DFT results

1. CaMgGe in P63mc: DFT-PBEsol (remark: without LO-TO splitting) top zone-centre optical mode 284 1/cm
2. MgBaSbH in P3m1: DFT-PBEsol (remark: without LO-TO splitting) top zone-centre optical mode 932 1/cm
3. Ta<sub>2</sub>Si<sub>3</sub>C<sub>5</sub> in P3m1, -2.25% uniaxial deformation along [0001]: DFT-PBEsol (remark: without LO-TO splitting) top zone-centre optical mode 827 1/cm
4. AuCs<sub>3</sub>Cl<sub>2</sub> in I4/mmm: PET-MAD-S 1.6+D3(BJ) (machine-learned potential) (remark: without LO-TO splitting) top zone-centre optical mode 123 1/cm
5. SnGe2Sb2Te6 in R3m: rVV10 (remark: without LO-TO splitting) top zone-centre optical mode 172 1/cm
6. Cd<sub>2</sub>Pb<sub>4</sub>S<sub>3</sub>Se<sub>3</sub> in C2/m, +2.25% strain along [010], no Poisson relaxation: PET-OMat-S (machine-learned potential) (remark: without LO-TO splitting) top zone-centre optical mode 195 1/cm
7. PdNiV<sub>4</sub> in Cmmm, -1.5% (001) biaxial strain: DFT-HSE06 (remark: without LO-TO splitting) top zone-centre optical mode 333 1/cm
8. NiTa<sub>3</sub> in Pm-3n, at the lattice parameters of Ta<sub>3</sub>Pd: DFT-r2SCAN (remark: without LO-TO splitting) top zone-centre optical mode 254 1/cm